Computed values

nitrogen at the Σ9 (221)[1-10] symmetric tilt grain boundary in bcc molybdenum, one solute per 0.89 nm² of boundary area
functional: RPBE
remark: only its sign in r2SCAN was checked against measurements
Rice-Wang change in cleavage work per impurity atom (negative when embrittling), impurity at its minimum-energy site on either cleaved surface: -0.18 eV

F at the Σ5 (210)[001] symmetric tilt grain boundary in fcc Cu, one solute atom per 0.86 nm²
functional: r2SCAN
remark: only its sign was checked against measurements
Rice-Wang change in cleavage work per impurity atom (negative when embrittling), impurity at its minimum-energy site on either cleaved surface: -1.60 eV
solute-induced change in work of separation, with the solute at its most stable site on either fracture surface: -0.30 J/m2

interstitial nitrogen impurity at the Σ5 (210)[001] symmetric tilt grain boundary of CsCl-type NiAl, one solute per 0.73 nm² of boundary area
functional: PBEsol
remark: not checked against measurements
Rice-Wang change in cleavage work per impurity atom (negative when embrittling), impurity at its minimum-energy site on either cleaved surface: -0.64 eV

Ti at the Σ7 (0001) twist boundary in hexagonal close-packed Ru, one solute per 1.33 nm² of boundary area
functional: PBEsol
remark: only its sign in r2SCAN was checked against measurements
Rice-Wang change in cleavage work per impurity atom (negative when embrittling), impurity at its minimum-energy site on either cleaved surface: -0.18 eV

Cl substituting for Ni at the (110) twin boundary in MnP-type NiSi, one solute atom per 0.68 nm²
functional: PBEsol
remark: not checked against measurements; the fracture surfaces are metastable
Rice-Wang change in cleavage work per impurity atom (negative when embrittling), impurity at its minimum-energy site on either cleaved surface: -5.41 eV

interstitial O at the (211) twin grain boundary in C11b WSi2, one solute per 0.85 nm² of boundary area
functional: PBEsol
remark: not checked against measurements
ΔW_sep per solute atom (Rice-Wang), as-cleaved solute site, negative for embrittlement: -2.37 eV

B at the Ir Σ3 (111)[1-10] symmetric tilt GB (fcc), one solute per 0.77 nm² of boundary area
functional: r2SCAN
remark: only its sign was checked against measurements
Rice-Wang change in cleavage work per impurity atom (negative when embrittling), impurity at its minimum-energy site on either cleaved surface: -1.37 eV
solute-induced change in work of separation, with the solute at its most stable site on either fracture surface: -0.29 J/m2

H at the coincidence interface of Cu(111) with Ta-terminated WC-type TaN(0001), one solute atom per 0.66 nm², matched at 4:3 surface cells, rotated by 30°, TaN strained by -0.6% and -0.6%
functional: r2SCAN
remark: this method missed its lab check; an idealized interface, with no sites tried inside the TaN; the host has moments that may be an artifact; the conductor would break within itself first
Rice-Wang change in work of separation per solute atom, solute on the Cu fracture surface (negative if embrittling): -0.15 eV
ΔW_sep (solute on the Cu fracture surface): -0.04 J/m2

P at the Cu(111)/β-Si3N4(0001) coincidence interface, area per solute 0.50 nm², supercell with 9:1 surface cells, rotation angle 0°, in-plane strains in Si3N4 of -0.3% and -0.3%
functional: r2SCAN
remark: this method missed its lab check; an idealized interface, with no sites tried inside the Si3N4; may not be fully relaxed; the conductor would break within itself first; the fracture surfaces are metastable
Rice-Wang change in work of separation per solute atom, solute on the Cu fracture surface (negative if embrittling): -0.84 eV
ΔW_sep (solute on the Cu fracture surface): -0.27 J/m2

Ru at the fcc Rh Σ5 (210)[001] symmetric tilt GB, one solute per 0.81 nm² of boundary area
functional: r2SCAN
remark: only its sign was checked against measurements; the host has moments that may be an artifact
Rice-Wang change in cleavage work per impurity atom (negative when embrittling), impurity at its minimum-energy site on either cleaved surface: 0.02 eV
solute-induced change in work of separation, with the solute at its most stable site on either fracture surface: 0.00 J/m2

W at the coincidence interface of Mo(110) with O-terminated α-quartz SiO2(0001), one solute atom per 1.19 nm², matched at 17:6 surface cells, rotated by 4.7°, SiO2 strained by -0.9% and -4.3%
functional: PBEsol
remark: the same calculation in r2SCAN missed its lab check; an idealized interface, with no sites tried inside the SiO2; the partner has distorted; the conductor would break within itself first; the fracture surfaces are metastable; the bare oxygen-rich face may have a lower form
Rice-Wang change in work of separation per solute atom, solute on the Mo fracture surface (negative if embrittling): 0.02 eV

Bi at the fcc Al Σ5 (210)[001] symmetric tilt GB, one solute per 0.89 nm² of boundary area
functional: PBEsol
remark: only its sign in r2SCAN was checked against measurements
Rice-Wang change in cleavage work per impurity atom (negative when embrittling), impurity at its minimum-energy site on either cleaved surface: -0.91 eV

Co at the Σ9 (114)[1-10] symmetric tilt grain boundary in bcc W, one solute atom per 0.85 nm²
functional: r2SCAN
remark: only its sign was checked against measurements
ΔW_sep per solute atom (Rice-Wang), as-cleaved solute site, negative for embrittlement: -0.26 eV
areal change in separation energy caused by the solute, with no solute rearrangement to other sites on the fracture surface: -0.05 J/m2

As_Si substitutional defect at the Σ11 (113) symmetric [1-10]-tilt grain boundary in fluorite NiSi2, one solute per 0.72 nm² of boundary area
functional: PBEsol
remark: not checked against measurements
ΔW_sep per solute atom (Rice-Wang), as-cleaved solute site, negative for embrittlement: -0.85 eV

interstitial O at the Σ7 (321)[-111] symmetric tilt grain boundary in CsCl-type RuAl, one solute atom per 1.00 nm²
functional: PBEsol
remark: not checked against measurements
Rice-Wang change in cleavage work per impurity atom (negative when embrittling), impurity at its minimum-energy site on either cleaved surface: -1.46 eV

substitutional Mo on Si sites at the (011) twin boundary of C54-TiSi2, boundary solute density of one atom per 1.13 nm², a, b and c assigned from shortest to longest axis
functional: PBEsol
remark: not checked against measurements; the fracture surfaces are metastable
Rice-Wang change in cleavage work per impurity atom (negative when embrittling), impurity at its minimum-energy site on either cleaved surface: -0.55 eV

Pd at the coincidence interface of Cu(111) with N-terminated TiN(111), one solute atom per 0.66 nm², matched at 4:3 surface cells, rotated by 30°, TiN strained by -2.4% and -2.4%
functional: PBEsol
remark: the same calculation in r2SCAN missed its lab check; an idealized interface, with no sites tried inside the TiN
Rice-Wang change in work of separation per solute atom, solute on the Cu fracture surface (negative if embrittling): -0.12 eV

Mn_Cu at the (101)[010] symmetric tilt grain boundary in θ-CuAl2, one solute per 0.92 nm² of boundary area
functional: RPBE
remark: not checked against measurements; a lower structure of the clean boundary exists
Rice-Wang change in cleavage work per impurity atom (negative when embrittling), impurity at its minimum-energy site on either cleaved surface: 0.34 eV

S substituting for Co at the Σ9 (221)[1-10] symmetric tilt grain boundary in fluorite CoSi2, one solute per 1.27 nm² of boundary area
functional: RPBE
remark: not checked against measurements
ΔW_sep per solute atom (Rice-Wang), as-cleaved solute site, negative for embrittlement: -2.20 eV

interstitial O at the coincidence interface of Si-terminated NiSi2(111) with Ti-terminated TiN(111), area per solute 0.88 nm², supercell with 7:12 surface cells, rotation angle 10.9°, in-plane strains in TiN of -2.8% and -2.8%
functional: r2SCAN
remark: this method missed its lab check; an idealized interface, with no sites tried inside the TiN; the conductor would break within itself first
effect of solute on work of separation, per solute atom, Rice-Wang (positive = cohesion-enhancing, negative = embrittling), TiN-side fracture surface carrying the solute: -2.49 eV
solute effect on work of separation, ΔW_sep per unit area, solute on the TiN cleavage surface: -0.45 J/m2

manganese at the coincidence-lattice interface between the (111) face of Cu and the (110) face of W, solute coverage 1 atom per 1.11 nm², 10:8 coincidence cell, 5.3° rotation, W strained -0.3% and -2.3%
functional: PBEsol
remark: the same calculation in r2SCAN missed its lab check; an idealized interface, with no sites tried inside the W; the conductor would break within itself first
Rice-Wang change in work of separation per solute atom, solute on the Cu fracture surface (negative if embrittling): 0.32 eV

interstitial carbon at the coincidence interface joining Si-terminated NiSi2(111) and Ta-terminated WC-type TaN(0001), area per solute 0.88 nm², supercell with 7:12 surface cells, rotation angle 10.9°, in-plane strains in TaN of -1% and -1%
functional: PBEsol
remark: the same calculation in r2SCAN missed its lab check; an idealized interface, with no sites tried inside the TaN; the conductor would break within itself first
effect of solute on work of separation, per solute atom, Rice-Wang (positive = cohesion-enhancing, negative = embrittling), TaN-side fracture surface carrying the solute: -0.82 eV

C at the coincidence interface between Ir(111) and bcc Ta(110), solute coverage 1 atom per 0.77 nm², 6:5 coincidence cell, 19.5° rotation, Ta strained 0.8% and -1.3%
functional: r2SCAN
remark: this method missed its lab check; an idealized interface, with no sites tried inside the Ta; the conductor would break within itself first
Rice-Wang change in work of separation per solute atom, solute on the Ir fracture surface (negative if embrittling): 0.30 eV
ΔW_sep (solute on the Ir fracture surface): 0.06 J/m2